Simulation summary

Si–O bond cleavage in Si(OSiH₃)₃-OH (a cluster model of SiO₂) by H₂SO₄ in aqueous solution, 3 additional explicit water molecules, 1 M preassociated etchant, associative pathway / ωB97M-V/SMD//B3LYP-D4 (remark: this method missed its lab check) / Gibbs energy of activation at 25 °C taken as the largest increase from the reactants or any preceding minimum 73.6 kJ/mol / log10 of the Eyring rate constant per bond (s⁻¹) at 25 °C and 1 M preassociated etchant -0.1
a free-standing (010) film of 6 cation layers cut from non-polar orthorhombic (Pbcn) HfO2, indexed on a 4.9 × 5.7 × 5.2 Å cell, bare / r2SCAN+rVV10 (remark: not checked against measurements) / surface stress along the 4.90 Å cell edge (tensile positive) 1.07 N/m / surface stress τ transverse to the 4.90 Å unit-cell edge (τ > 0 tensile) 3.45 N/m / absolute value of the shear surface stress τxy with x parallel to the 4.90 Å lattice vector 4.57 N/m